First-principles data

When a sheet of FeSe is calculated with PBE (remark: doubtful), the density of electronic states g(E) within roughly 0.2 eV on either side of the Fermi level is 0.677 states/eV per atom. We ran PBE on HgMnSSe [P3m1] (external pressure of 2 GPa) (remark: doubtful) and found that its density of electronic states g(E) within roughly 0.2 eV on either side of the Fermi level is 0.051 states/eV per atom and its electron spin polarization in an energy window around EF is 25.65 %.